Computed values

crystal	space group	system	theory	remark	result
In4N3As	P3m1	-3.6% uniaxial strain along [0001]	r2SCAN	doubtful	strain-induced change in total energy 10.24 meV/atom
CrCu2Pd	P4/mmm	on the lattice of CrPt2Pd	HSE06	-	electronic DOS in a window of about ±0.2 eV centered on the Fermi energy 0.285 states/eV per atom; spin polarisation in the vicinity of the Fermi level 31.27 %; maximum atom-resolved spin moment 4.044 μB
CuGa3Sb2Se2	P-4m2	-	HSE06	-	calculated lowest direct band-gap energy E_dir 0.337 eV; direction-averaged hole mass m_h (harmonic mean) 0.104 m_e; G_VRH 31.65 GPa; Hill Young's modulus E_H 80.23 GPa; single-crystal elastic constant C11 110.5 GPa; single-crystal elastic constant C12 22.27 GPa
MgCuSi	P4/nmm	-	PET-OMAD-S (machine-learned potential)	-	incompressibility 80 GPa